Computed values

low-k organosilicate glass (SiCOH) with a 1:1 CH3:Si ratio (Si$_{22}$C$_{22}$O$_{33}$H$_{66}$ supercell), one He atom, at one cell's lowest site, centred 2.4 Å from the nearest atom of the undisturbed glass, closest contact He to H 2.50 Å, at rest by r2SCAN+rVV10 (remark: the glass is a bond-switching model) -> harmonic wavenumber of the guest with the glass held still (highest mode) 110 cm-1, harmonic wavenumber of the guest with the glass held still (2nd highest mode) 90 cm-1
amorphous Si$_{36}$F$_8$O$_{68}$ representing fluorosilicate glass (SiOF) with 7 at.% F, one H2O molecule, at one cell's lowest site, centred 3.23 Å from the nearest atom of the undisturbed glass, closest contact H to F 2.33 Å, at rest by r2SCAN+rVV10 (remark: the glass is a bond-switching model) -> harmonic wavenumber of the guest with the glass held still (highest mode) 3830 cm-1, harmonic wavenumber of the guest with the glass held still (2nd highest mode) 3740 cm-1, harmonic wavenumber of the guest with the glass held still (3rd highest mode) 1630 cm-1, harmonic wavenumber of the guest with the glass held still (4th highest mode) 330 cm-1, harmonic wavenumber of the guest with the glass held still (5th highest mode) 300 cm-1, harmonic wavenumber of the guest with the glass held still (6th highest mode) 210 cm-1
vitreous Si$_3$N$_4$, one He atom, at one cell's lowest site, centred 2.7 Å from the nearest atom of the undisturbed glass, closest contact He to N 2.72 Å, at rest by r2SCAN+rVV10 (remark: a learned potential made the glass) -> harmonic wavenumber of the guest with the glass held still (highest mode) 290 cm-1, harmonic wavenumber of the guest with the glass held still (2nd highest mode) 220 cm-1, harmonic wavenumber of the guest with the glass held still (3rd highest mode) 210 cm-1
BSG dielectric containing four boron atoms per 15 silicon atoms (represented by Si$_{30}$B$_8$O$_{72}$), one Ar atom, at one cell's bottleneck, in a ring of 8 Si, 3 B and 11 O atoms, centred 1.92 Å from the nearest atom of the undisturbed glass, closest contact Ar to O 2.67 Å, at the transition state by r2SCAN+rVV10 (remark: the glass is a bond-switching model) -> harmonic wavenumber of the guest with the glass held still (highest mode) 240 cm-1, harmonic wavenumber of the guest with the glass held still (2nd highest mode) 130 cm-1
amorphous sp²-BN, one N2 molecule, at one cell's lowest site, centred 2.8 Å from the nearest atom of the undisturbed glass, closest contact N to B 2.72 Å, at rest by r2SCAN+rVV10 (remark: the glass is a bond-switching model; for the intact gas, which may also react with the glass) -> harmonic wavenumber of the guest with the glass held still (highest mode) 2470 cm-1, harmonic wavenumber of the guest with the glass held still (2nd highest mode) 200 cm-1, harmonic wavenumber of the guest with the glass held still (3rd highest mode) 170 cm-1, harmonic wavenumber of the guest with the glass held still (4th highest mode) 120 cm-1, harmonic wavenumber of the guest with the glass held still (5th highest mode) 100 cm-1, harmonic wavenumber of the guest with the glass held still (6th highest mode) 40 cm-1
a-C:H with 36 at.% H (modeled as C$_{96}$H$_{54}$), one H2 molecule, at one cell's lowest site, centred 2.58 Å from the nearest atom of the undisturbed glass, closest contact H to H 2.43 Å, at rest by r2SCAN+rVV10 (remark: the glass is a bond-switching model) -> harmonic wavenumber of the guest with the glass held still (highest mode) 4300 cm-1, harmonic wavenumber of the guest with the glass held still (2nd highest mode) 270 cm-1, harmonic wavenumber of the guest with the glass held still (3rd highest mode) 220 cm-1, harmonic wavenumber of the guest with the glass held still (4th highest mode) 200 cm-1, harmonic wavenumber of the guest with the glass held still (5th highest mode) 150 cm-1
amorphous TiO2, one Ar atom, at one cell's bottleneck, centred 1.16 Å from the nearest atom of the undisturbed glass, closest contact Ar to Ti 2.50 Å, at the transition state by r2SCAN+rVV10 (remark: a learned potential made the glass; bonds of the glass change; the gas only turns or shifts at the saddle; the barrier is only a lower bound for its path; a lower path may be missing) -> harmonic wavenumber of the guest with the glass held still (highest mode) 290 cm-1, harmonic wavenumber of the guest with the glass held still (2nd highest mode) 200 cm-1
amorphous silicon oxycarbide with 9% C and no H (modelled as Si42C10O64), one Ar atom, at one cell's lowest site, centred 3.41 Å from the nearest atom of the undisturbed glass, closest contact Ar to O 3.42 Å, at rest by r2SCAN+rVV10 (remark: the glass is a bond-switching model) -> harmonic wavenumber of the guest with the glass held still (highest mode) 40 cm-1, harmonic wavenumber of the guest with the glass held still (2nd highest mode) 30 cm-1
low-k organosilicate glass (SiCOH) with a 2:3 CH3:Si ratio (Si$_{27}$C$_{18}$O$_{45}$H$_{54}$ supercell), one H2 molecule, at one cell's bottleneck, in a ring of 11 Si and 11 O atoms, centred 1.8 Å from the nearest atom of the undisturbed glass, closest contact H to O 2.29 Å, at the transition state by r2SCAN+rVV10 (remark: the glass is a bond-switching model; the top is approximate, as no saddle converged) -> harmonic wavenumber of the guest with the glass held still (highest mode) 4450 cm-1, harmonic wavenumber of the guest with the glass held still (2nd highest mode) 610 cm-1, harmonic wavenumber of the guest with the glass held still (3rd highest mode) 410 cm-1, harmonic wavenumber of the guest with the glass held still (4th highest mode) 320 cm-1, harmonic wavenumber of the guest with the glass held still (5th highest mode) 280 cm-1
hydrogenated a-SiC containing 42 atom % H (Si$_{40}$C$_{44}$H$_{60}$ supercell), one CO molecule, at one cell's bottleneck, centred 1.62 Å from the nearest atom of the undisturbed glass, closest contact O to H 2.02 Å, at the transition state by r2SCAN+rVV10 (remark: the glass is a bond-switching model; for the intact gas, which may also react with the glass) -> harmonic wavenumber of the guest with the glass held still (highest mode) 2110 cm-1, harmonic wavenumber of the guest with the glass held still (2nd highest mode) 290 cm-1, harmonic wavenumber of the guest with the glass held still (3rd highest mode) 270 cm-1, harmonic wavenumber of the guest with the glass held still (4th highest mode) 200 cm-1, harmonic wavenumber of the guest with the glass held still (5th highest mode) 160 cm-1
SiO$_2$ (amorphous, low density), one H2 molecule, at one cell's lowest site, centred 3.05 Å from the nearest atom of the undisturbed glass, closest contact H to O 2.75 Å, at rest by r2SCAN+rVV10 (remark: the glass is a bond-switching model) -> harmonic wavenumber of the guest with the glass held still (highest mode) 4350 cm-1, harmonic wavenumber of the guest with the glass held still (2nd highest mode) 250 cm-1, harmonic wavenumber of the guest with the glass held still (3rd highest mode) 210 cm-1, harmonic wavenumber of the guest with the glass held still (4th highest mode) 200 cm-1, harmonic wavenumber of the guest with the glass held still (5th highest mode) 140 cm-1
organosilicate glass (SiCOH) with 25% of its bridges as Si-CH$_2$-Si (Si$_{32}$C$_{16}$O$_{48}$H$_{32}$ model), one NH3 molecule, at one cell's bottleneck, centred 1.92 Å from the nearest atom of the undisturbed glass, closest contact H to H 1.93 Å, at the transition state by r2SCAN+rVV10 (remark: the glass is a bond-switching model; a lower path may be missing; the top is approximate, as no saddle converged) -> harmonic wavenumber of the guest with the glass held still (7th highest mode) 740 cm-1, harmonic wavenumber of the guest with the glass held still (8th highest mode) 720 cm-1, harmonic wavenumber of the guest with the glass held still (9th highest mode) 360 cm-1, harmonic wavenumber of the guest with the glass held still (10th highest mode) 270 cm-1, harmonic wavenumber of the guest with the glass held still (11th highest mode) 240 cm-1
BPSG with an atomic ratio B:P:Si = 3:2:14 (modeled as Si$_{28}$B$_6$P$_4$O$_{75}$), one N2 molecule, at one cell's lowest site, centred 2.88 Å from the nearest atom of the undisturbed glass, closest contact N to O 2.84 Å, at rest by r2SCAN+rVV10 (remark: the glass is a bond-switching model) -> harmonic wavenumber of the guest with the glass held still (highest mode) 2490 cm-1, harmonic wavenumber of the guest with the glass held still (2nd highest mode) 150 cm-1, harmonic wavenumber of the guest with the glass held still (3rd highest mode) 150 cm-1, harmonic wavenumber of the guest with the glass held still (4th highest mode) 100 cm-1, harmonic wavenumber of the guest with the glass held still (5th highest mode) 80 cm-1, harmonic wavenumber of the guest with the glass held still (6th highest mode) 50 cm-1
hydrogenated amorphous SiCN with 21 atomic percent hydrogen (simulated as Si$_{46}$N$_{32}$C$_{26}$H$_{28}$), one HCl molecule, at one cell's lowest site, centred 2.45 Å from the nearest atom of the undisturbed glass, closest contact H to N 1.73 Å, at rest by r2SCAN+rVV10 (remark: the glass is a bond-switching model; bonds of the glass change; for the intact gas, which may also react with the glass; counted from a lower form of the glass) -> harmonic wavenumber of the guest with the glass held still (highest mode) 1800 cm-1, harmonic wavenumber of the guest with the glass held still (2nd highest mode) 810 cm-1, harmonic wavenumber of the guest with the glass held still (3rd highest mode) 750 cm-1, harmonic wavenumber of the guest with the glass held still (4th highest mode) 150 cm-1, harmonic wavenumber of the guest with the glass held still (5th highest mode) 100 cm-1, harmonic wavenumber of the guest with the glass held still (6th highest mode) 40 cm-1
hydrogenated amorphous silicon, with 10% H (modelled as H12Si108), one CH4 molecule, at one cell's bottleneck, in a ring of 11 Si atoms, centred 2.05 Å from the nearest atom of the undisturbed glass, closest contact H to Si 1.78 Å, at the transition state by r2SCAN+rVV10 (remark: a learned potential made the glass; bonds of the glass change; a lower path may be missing) -> harmonic wavenumber of the guest with the glass held still (13th highest mode) 380 cm-1, harmonic wavenumber of the guest with the glass held still (14th highest mode) 320 cm-1
vitreous Si$_4$O$_5$N$_2$, one H2O molecule, at one cell's bottleneck, in a ring of 8 Si, 4 N and 4 O atoms, centred 1.59 Å from the nearest atom of the undisturbed glass, closest contact H to O 1.38 Å, at the transition state by r2SCAN+rVV10 (remark: a learned potential made the glass; for the intact gas, which may also react with the glass) -> harmonic wavenumber of the guest with the glass held still (highest mode) 3410 cm-1, harmonic wavenumber of the guest with the glass held still (2nd highest mode) 2750 cm-1, harmonic wavenumber of the guest with the glass held still (3rd highest mode) 1660 cm-1, harmonic wavenumber of the guest with the glass held still (4th highest mode) 1180 cm-1, harmonic wavenumber of the guest with the glass held still (5th highest mode) 850 cm-1, harmonic wavenumber of the guest with the glass held still (6th highest mode) 730 cm-1
a-SiBCN (8 at.% H, Si$_{28}$B$_{24}$N$_{54}$C$_8$H$_{10}$ supercell), one Ne atom, at one cell's lowest site, centred 3.16 Å from the nearest atom of the undisturbed glass, closest contact Ne to H 3.17 Å, at rest by r2SCAN+rVV10 (remark: the glass is a bond-switching model) -> harmonic wavenumber of the guest with the glass held still (highest mode) 70 cm-1, harmonic wavenumber of the guest with the glass held still (2nd highest mode) 50 cm-1, harmonic wavenumber of the guest with the glass held still (3rd highest mode) 50 cm-1
a-SiO$_2$ with OH:Si = 1:6 (Si$_{36}$O$_{75}$H$_6$ cell), one HCl molecule, at one cell's bottleneck, centred 0.51 Å from the nearest atom of the undisturbed glass, closest contact H to O 1.60 Å, at the transition state by r2SCAN+rVV10 (remark: the glass is a bond-switching model; the top is approximate, as no saddle converged) -> harmonic wavenumber of the guest with the glass held still (highest mode) 2400 cm-1, harmonic wavenumber of the guest with the glass held still (2nd highest mode) 640 cm-1, harmonic wavenumber of the guest with the glass held still (3rd highest mode) 510 cm-1, harmonic wavenumber of the guest with the glass held still (4th highest mode) 220 cm-1, harmonic wavenumber of the guest with the glass held still (5th highest mode) 90 cm-1
hydrogenated amorphous silicon carbonitride (SiCN:H) with 39% H (modelled as Si36N22C28H54), one CH4 molecule, at one cell's lowest site, centred 2.66 Å from the nearest atom of the undisturbed glass, closest contact H to H 2.36 Å, at rest by r2SCAN+rVV10 (remark: the glass is a bond-switching model) -> harmonic wavenumber of the guest with the glass held still (13th highest mode) 120 cm-1, harmonic wavenumber of the guest with the glass held still (14th highest mode) 90 cm-1, harmonic wavenumber of the guest with the glass held still (15th highest mode) 70 cm-1
amorphous SiOₓ with x = 1.75 (modelled as Si40O70), one Ar atom, at one cell's lowest site, centred 3.17 Å from the nearest atom of the undisturbed glass, closest contact Ar to O 3.24 Å, at rest by r2SCAN+rVV10 (remark: the glass is a bond-switching model) -> harmonic wavenumber of the guest with the glass held still (highest mode) 70 cm-1, harmonic wavenumber of the guest with the glass held still (2nd highest mode) 60 cm-1, harmonic wavenumber of the guest with the glass held still (3rd highest mode) 50 cm-1
amorphous SiOCN with 11% H (modelled as Si40O40N18C10H14), one CO2 molecule, at one cell's lowest site, centred 2.89 Å from the nearest atom of the undisturbed glass, closest contact O to H 2.57 Å, at rest by r2SCAN+rVV10 (remark: the glass is a bond-switching model; for the intact gas, which may also react with the glass) -> harmonic wavenumber of the guest with the glass held still (7th highest mode) 70 cm-1, harmonic wavenumber of the guest with the glass held still (8th highest mode) 60 cm-1, harmonic wavenumber of the guest with the glass held still (9th highest mode) 50 cm-1
amorphous AlN, one Kr atom, at one cell's bottleneck, centred 1.99 Å from the nearest atom of the undisturbed glass, closest contact Kr to Al 2.35 Å, at the transition state by r2SCAN+rVV10 (remark: a learned potential made the glass; bonds of the glass change; a lower path may be missing) -> harmonic wavenumber of the guest with the glass held still (highest mode) 270 cm-1, harmonic wavenumber of the guest with the glass held still (2nd highest mode) 220 cm-1
vitreous Al$_3$O$_3$N, one H2O molecule, at one cell's lowest site, centred 2.11 Å from the nearest atom of the undisturbed glass, closest contact H to O 1.58 Å, at rest by r2SCAN+rVV10 (remark: a learned potential made the glass; for the intact gas, which may also react with the glass) -> harmonic wavenumber of the guest with the glass held still (7th highest mode) 510 cm-1, harmonic wavenumber of the guest with the glass held still (8th highest mode) 370 cm-1, harmonic wavenumber of the guest with the glass held still (9th highest mode) 250 cm-1
methylated silica glass (SiCOH) with three Si atoms per methyl group (simulation cell Si$_{30}$C$_{10}$O$_{55}$H$_{30}$), one Xe atom, at one cell's lowest site, centred 3.25 Å from the nearest atom of the undisturbed glass, closest contact Xe to H 3.30 Å, at rest by r2SCAN+rVV10 (remark: the glass is a bond-switching model) -> harmonic wavenumber of the guest with the glass held still (highest mode) 40 cm-1, harmonic wavenumber of the guest with the glass held still (2nd highest mode) 30 cm-1, harmonic wavenumber of the guest with the glass held still (3rd highest mode) 30 cm-1